Calculated properties

Q: What does optB88-vdW give for Na2CaHfTe4 [P2/m] (-0.8% biaxial strain in the (001) plane)?
A: The volume is 30.3 Å³/atom.

Q: What does DFT-r2SCAN give for VFe2ScN [P4/mmm]?
A: The density of states within about 0.4 eV of the Fermi level is 0.686 states/eV per atom, the spin polarisation near the Fermi level is -5.89 %, the highest zone-centre vibration of the computed cell is 636.6 cm⁻¹ and the largest spin moment on one atom is 2.201 μB.

Q: What does rVV10 give for Li2Ba2SbBi [P-6m2]?
A: The calculated smallest direct gap is 0.768 eV.

Task: estimate the DFT-PBEsol result for K4PdPtH4 [Cmmm].
Answer: formation energy -0.26 eV/atom

Task: estimate the DFT-HSE06 result for Sc2Sn [P63/mmc].
Answer: calculated band gap 0.00 eV

Task: estimate the WC result for Ti3MoRu2 [P4/mmm] (remark: doubtful: it includes the strain energy of another functional's geometry).
Answer: formation energy -0.55 eV/atom

Task: estimate the MACE-MPA-0 (machine-learned potential) result for Y4S [R-3m].
Answer: volume 28.9 Å³/atom

Q: What does r²SCAN+rVV10 give for MgNi3S4 [P-43m]?
A: The volume is 16.8 Å³/atom.